DFT results

crystal & symmetry & system & method & remark & result \\
\hline
monoclinic HfO2 & P21/c & S on O's site next to Zr on Hf's site, charge -1, spin 1/2, on the O site with 3 Hf at a mean 2.08 Å, about C1 symmetry, nucleus: Zr with 6 O at 2.18 to 2.28 Å and 1 S at 2.40 Å, part of the defect and with the most spin & DD-PBE0 on HSE06 geometries & hardly checked against measurements for such a metal; much of the isotropic part may be the PAW potential's error; the isotropic part is numerically unsure by about 3 MHz; the orbital term is left out, and may be large; the isotropic part lacks core polarization & ⁹¹Zr Fermi contact term A_iso 87.9 MHz \\
bare Si0.5Ge0.5(100) in the p(2×2) buckled-dimer reconstruction & - & etch step SOCl2(g) → Cl (on 1 Si) + SOCl (on 1 Ge) (SOCl2 breaking its S-Cl bond), 1.22 nm² surface cell & r2SCAN+rVV10 & its k-points omit Γ, so the gap may be too wide; one random arrangement of the alloy & E_HOMO (slab, before reaction, vs. vacuum) -5.29 eV; E_LUMO (slab, before reaction, vs. vacuum) -4.72 eV \\